{"formula": "CaInI3", "sg": "Cmcm, orthorhombic", "xc": "r2SCAN+rVV10", "energy relative to the R3m structure [meV/atom]": -92.26}
{"formula": "4H-SiC", "sg": "P63mc", "case": "started as P63mc (form 1)", "xc": "Tersoff (force field)", "energy relative to the R3m structure [meV/atom]": 0.00}
{"formula": "SrBi2S4", "sg": "R-3m, rhombohedral", "xc": "r2SCAN+rVV10", "remark": "doubtful: it includes the strain energy of another functional's geometry", "energy relative to the R3m structure [meV/atom]": -197.2}
{"formula": "GaSCl", "sg": "P3m1, trigonal", "xc": "DFT-r2SCAN", "remark": "doubtful: it includes the strain energy of another functional's geometry", "energy relative to the R3m structure [meV/atom]": 0.14}
{"formula": "SrNiPdSi", "sg": "P6_3mc, hexagonal", "xc": "SCAN", "remark": "doubtful: it includes the strain energy of another functional's geometry", "energy relative to the R3m structure [meV/atom]": 0.08}
{"formula": "rock-salt GeC", "xc": "optB88-vdW", "remark": "doubtful: it includes the strain energy of another functional's geometry", "energy relative to the R3m structure [meV/atom]": 856.8}
{"formula": "HgS", "sg": "P4_2/mnm, tetragonal", "xc": "DFT-r2SCAN", "energy relative to the R3m structure [meV/atom]": 30.20}
{"formula": "BSe", "sg": "Fm-3m", "xc": "DFT-HSE06", "remark": "doubtful: it includes the strain energy of another functional's geometry", "energy relative to the R3m structure [meV/atom]": 1234}
{"formula": "2H-NbS2", "xc": "RPA@r2SCAN", "energy relative to the R3m structure [meV/atom]": -0.03}
{"formula": "ZnSnN2", "sg": "R3m, rhombohedral", "case": "started as Cm", "xc": "rev-vdW-DF2", "energy relative to the R3m structure [meV/atom]": 0.07}
{"formula": "AgBiTe2", "sg": "P4/mmm", "xc": "vdW-DF3-opt2", "remark": "doubtful: it includes the strain energy of another functional's geometry", "energy relative to the R3m structure [meV/atom]": -81.77}